tetragonal strontium titanate (I4/mcm, No. 140), (001) in-plane biaxial strain of -1.5% by PET-OMat-S (machine-learned potential) -> lowest optical phonon at the zone centre (negative if imaginary) -171.7 cm⁻¹
Y2CH2 (I-4m2, No. 119) by DFT-PBEsol -> lowest optical phonon at the zone centre (negative if imaginary) 105.4 cm⁻¹
Co5Ag2Cu (P3m1, No. 156) by EAM (force field) -> lowest optical phonon at the zone centre (negative if imaginary) 35.44 cm⁻¹
germanium carbide (P63/mmc, No. 194) by GFN1-xTB (tight binding) (remark: doubtful: it relaxed to a cell whose proportions differ from the given one's by over 8%) -> lowest optical phonon at the zone centre (negative if imaginary) 19.19 cm⁻¹
InGa2P3 (I-4m2, No. 119) by DFT-PBEsol -> lowest optical phonon at the zone centre (negative if imaginary) 71.94 cm⁻¹
hafnium germanate (Cmmm, No. 65) by DFT-PBE -> lowest optical phonon at the zone centre (negative if imaginary) 133.0 cm⁻¹
VCrCSi (R3m) by PET-OMat-S (machine-learned potential) -> lowest optical phonon at the zone centre (negative if imaginary) 122.5 cm⁻¹
LuGaPAs (Pmm2), +1.6% biaxial strain in the (010) plane by DFT-PBEsol -> lowest optical phonon at the zone centre (negative if imaginary) 52.43 cm⁻¹
Ni2InSb (Immm, No. 71), under 8 GPa pressure by DFT-PBE -> lowest optical phonon at the zone centre (negative if imaginary) 95.96 cm⁻¹
Li2MgPb (Fm-3m, No. 225) by PET-MAD-S 1.6 (machine-learned potential) -> lowest optical phonon at the zone centre (negative if imaginary) 129.5 cm⁻¹
Si3Sn (Cm, No. 8), lattice parameters set to Ga3Sn values by DFT-PBEsol -> lowest optical phonon at the zone centre (negative if imaginary) 91.65 cm⁻¹
boron antimonide, atomically thin sheet by MACE-MPA-0+D3(BJ) (machine-learned potential) -> lowest optical phonon at the zone centre (negative if imaginary) 258.9 cm⁻¹
H2TaNbO6 (R3, No. 146) by SevenNet-0 (machine-learned potential) -> lowest optical phonon at the zone centre (negative if imaginary) -1659 cm⁻¹
VNbCB (R3m, No. 160) by PET-OMAD-S (machine-learned potential) -> lowest optical phonon at the zone centre (negative if imaginary) 191.0 cm⁻¹
L10 AuCu (P4/mmm, No. 123), (001) in-plane biaxial strain of +0.5% by PET-OMat-S (machine-learned potential) (remark: doubtful: it relaxed to a cell whose proportions differ from the given one's by over 8%) -> lowest optical phonon at the zone centre (negative if imaginary) 149.3 cm⁻¹
KNaGa2Te4 (I422, No. 97), +2% [110] uniaxial strain by MACE-MPA-0 (machine-learned potential) -> lowest optical phonon at the zone centre (negative if imaginary) 27.21 cm⁻¹